{"formula": "Ba2Pt5Au5", "sg": "Pmmm", "case": "Cu substituting for Au (6-fold site), 1 in 10", "xc": "HSE06 hybrid DFT", "remark": "doubtful: it includes the strain energy of another functional's geometry", "substitutional energy [eV]": 0.06}
{"formula": "CaLaAuGe", "sg": "F4̄3m, cubic", "xc": "DFT (PBEsol)", "electronic DOS in a window of about ±0.4 eV centered on the Fermi energy [states/eV per atom]": 0.330}